DFT results

[r2SCAN+rVV10] ordered Hf0.2Zr0.4Ti0.4N (space group R3m): density of states within about 0.4 eV of the Fermi level = 0.355 states/eV per atom
[PBEsol] Ba2LaCu3O6 (space group P4/mmm), K substituting for Ba, 1 in 4 (remark: doubtful): density of states within about 0.4 eV of the Fermi level = 0.373 states/eV per atom
[PBEsol] Si3C (space group P-4m2), Sb substituting for Si (next to 4 Si), 16.7% Sb: density of states within about 0.4 eV of the Fermi level = 0.239 states/eV per atom
[PBE] Pt2 Sr1 (space group Fd-3m), Zr dopant on a Sr site, 1/8 substitution: density of states within about 0.4 eV of the Fermi level = 0.614 states/eV per atom
[PBE] Al2 Ir1 (space group P4/mmm), neutral vacancy on the Ir sublattice, cell size N_atoms = 24: density of states within about 0.4 eV of the Fermi level = 0.362 states/eV per atom
[PBE+D4] CaCu5-type LaCu5, neutral interstitial Cu, cell size N_atoms = 36: density of states within about 0.4 eV of the Fermi level = 0.546 states/eV per atom
[PW91] HfTa2Nb2C5 (space group Imm2): density of states within about 0.4 eV of the Fermi level = 0.315 states/eV per atom
[PBEsol] Cu2 Te2 Tl1 (space group I4/mmm), neutral antisite Cu on the Tl sublattice, cell size N_atoms = 25: density of states within about 0.4 eV of the Fermi level = 0.369 states/eV per atom
[vdW-DF-cx] Hf1 Ni1 Si4 Ti2 (space group Pm), Mn dopant on a Ti site (8-fold site), 25% Mn-doped: density of states within about 0.4 eV of the Fermi level = 0.573 states/eV per atom, spin polarisation near the Fermi level = 2.27 %, net spin moment of the cell = 1.51 μB, largest spin moment on one atom = 1.848 μB
[r²SCAN] α-tungsten monoboride (space group I4_1/amd), Ta dopant on a W site, 12.5% Ta-doped: density of states within about 0.4 eV of the Fermi level = 0.298 states/eV per atom
[PBEsol] Mo1 N2 Ti1 (space group P-6), Nb dopant on a Mo site (site 1 of 3), 16.7% Nb-doped: density of states within about 0.4 eV of the Fermi level = 0.182 states/eV per atom
[PBE+D3] Ge2 Sn1 (space group P3m1): density of states within about 0.4 eV of the Fermi level = 0.080 states/eV per atom